Simulation summary

## TmOI (001) on Ba₂BiSbO₆ (01-12)
r2SCAN+rVV10 results
work of separation: 0.30 J/m²
interface dipole: -0.25 eV

## GdBiOSe₂ in P4/nmm
r2SCAN+rVV10 shifted to the HSE06 gap results
direct absorption at 589 nm: 67 per μm

## Ti₅Mn₄Al in P4/mmm
r2SCAN + spin-orbit coupling results
magnetic anisotropy constant: -0.0053 MJ/m³
magnetic anisotropy energy: -0.0023 meV per magnetic atom

## CaIr₃Si₂ in P6/mmm
r²SCAN results
field gradient Vzz (Ir): 14.0 ×10²¹ V/m²
field gradient's asymmetry (Ir): 0.24

## Al₄CO₄ in Cmc2₁, Al_{C} defect
r2SCAN with HSE06 band edges results
remark: further charges may be stable
transition level above valence band (+1/-1): 3.51 eV
transition level below conduction band (+1/-1): 1.67 eV

## Fe₃Pd₂Pt in Cmmm
r²SCAN results
field gradient Vzz (Pt): 4.24 ×10²¹ V/m²
field gradient's asymmetry (Pt): 0.24

## Ba₅Se₄S in Immm, Seᵢ defect
HSE06 results
transition level above valence band (+2/0): 0.23 eV
transition level above valence band (0/-2): 2.56 eV
transition level below conduction band (0/-2): 0.28 eV

## Mg₆ZnVO₈ in P4/mmm
r2SCAN + spin-orbit coupling results
magnetic anisotropy constant: 0.0071 MJ/m³
magnetic anisotropy energy: 0.0068 meV per magnetic atom

## YAgSn in P6₃mc, V_{Sn}⁰ defect, in the tin-rich limit
r²SCAN results
remark: ends as Ag on Sn's site beside a vacancy of Ag
formation energy: 2.46 eV

## Zr₃GeO₈ (101)/ScPdSb (110)
r2SCAN+rVV10 with HSE06 band edges results
valence offset (film less substrate): -4.15 eV
conduction offset (film less substrate): 1.16 eV

## Ba2IrIn in Cm
r2SCAN+rVV10 results
field gradient Vzz (Ir): -26.2 ×10²¹ V/m²
field gradient's asymmetry (Ir): 0.97
quadrupole coupling size (Ir): 518 MHz
highest NQR line (Ir): 297 MHz
field gradient Vzz (In): 20.3 ×10²¹ V/m²
field gradient's asymmetry (In): 0.81

## 10H-ZnS, n-type carriers
r2SCAN + spin-orbit coupling results
highest power factor over relaxation time (900 K): 8.5 ×10¹⁰ W/(m K² s)

## AgPtAsS₂ in Cmc2₁
HSE06 + spin-orbit coupling results
undoped Seebeck coefficient (a, 300 K): 64 μV/K
undoped Seebeck coefficient (a, 900 K): -14 μV/K
undoped Seebeck coefficient (b, 300 K): -430 μV/K

## In₂S₃ in Cc
r2SCAN+rVV10 and r2SCAN results
hole polaron mass: 1.5 m_e

## MgHfPt4Zn2 in P4/mmm
r²SCAN results
field gradient Vzz (Hf): 3.20 ×10²¹ V/m²

## MgPdTeO₆ in P-31c
r2SCAN + spin-orbit coupling results
undoped carriers of each sign (900 K): 5.6e+15 per cm³

## Co₂Al₉ (101) on NdCuS₂ (001)
r2SCAN+rVV10 results
remark: this method failed a lab check: work of separation
work of separation: 1.16 J/m²

## AgCuSn₂S₄ in Fmm2
r²SCAN results
daylight through a 10 nm film: 59 %

## CuAlTe₂ (001)/InAs (100), lattice match 2
r2SCAN+rVV10 with HSE06 band edges results
remark: not checked against measurements
valence offset (film less substrate): 0.23 eV

## Rb₄CuSi₂O₇ in P-1, evaluated at temperature T = 300 K
r²SCAN results
lattice thermal conductivity: 1.3 W/(m K)
heat capacity weighted anharmonic linewidth percent of frequency: 4.1

## corundum-type In₂O₃, Cl_{O} defect, under the most favorable growth conditions for the defect
r2SCAN with HSE06 band edges results
remark: further charges may be stable
formation energy with Fermi level in mid gap: 0.13 eV

## Ni₄Pt in Imma
r2SCAN + spin-orbit coupling results
magnetic anisotropy constant: 0.84 MJ/m³
magnetic anisotropy energy: 0.076 meV per magnetic atom
magnetic anisotropy field: 3.0 T
magnetic hardness parameter: 1.47
bound on the energy product: 97 kJ/m³

## β-KBH₄, V_{K} defect, in equilibrium with the host's decomposition products
r2SCAN with HSE06 band edges results
formation energy with Fermi level at valence band top (charge +3): -1.69 eV

## Y₄RhBr₅ in C2/m
r2SCAN+rVV10 results
volume: 29.4 Å³/atom

## CaAuZn₂Al in Imm2
r²SCAN results
field gradient Vzz (Au): -10.3 ×10²¹ V/m²
field gradient's asymmetry (Au): 0.36

## PbCoOsO₆ in P312
r2SCAN+U results
field gradient Vzz (Os): -17.1 ×10²¹ V/m²
field gradient's asymmetry (Os): 0.00
quadrupole coupling size (Os): 355 MHz
highest NQR line (Os): 178 MHz

## PtAg₄Au in C2/m, 197Au Mössbauer spectrum
r²SCAN results
quadrupole splitting (Au): -1.42 mm/s
field gradient Vzz (Au): -13.4 ×10²¹ V/m²
field gradient's asymmetry (Au): 0.13

## Hf₃AuN in Cmcm
r²SCAN results
field gradient Vzz (Au): 35.6 ×10²¹ V/m²
field gradient's asymmetry (Au): 0.55
quadrupole coupling size (Au): 470 MHz
highest NQR line (Au): 247 MHz

## orthorhombic Li14O14Pb3Rb2 in Immm, rubidium on the lithium site, Wyckoff position 16o (0.23, 0.34, 0.13), growth conditions most favorable for the defect
r2SCAN with HSE06 band edges results
formation energy with Fermi level in mid gap: 2.31 eV

## CrGeOS in P1
r²SCAN results
nearest neighbours (Ge–O): 1.81 Å
nearest neighbours (Cr–O): 2.00 Å
nearest neighbours (Cr–S): 2.45 Å

## FePd₆In in P4/mmm
r2SCAN + spin-orbit coupling results
orbital moments (spins along c, Fe): 0.056 μB
orbital moments (spins along a, Fe): 0.059 μB

## tetragonal HfO₂ (101)/PbF₂ (111)
r2SCAN+rVV10 with HSE06 band edges results
remark: this method missed its lab check
conduction offset (film less substrate): 0.96 eV